Computed values

crystal  symmetry  case  theory  remark  computed band gap [eV]  experimental value
Pt2Pd2GeSi3  Pm  +1% biaxial strain in the (001) plane  r2SCAN  -  0.00  -
Hf2GeSiO8  Cmm2  -  HSE06@PBE  -  4.69  -
SnSiO4  No. 65  -1.5% biaxial strain in the (001) plane, other dimensions held  GW (G0W0 from PBE)  -  4.68  -
cinnabar CdTe  P3121  -  PBEsol  doubtful: the gap is so narrow that the bands may be crossed or inverted  0.12  CdTe (F-43m): band gap 1.56 eV (0 K)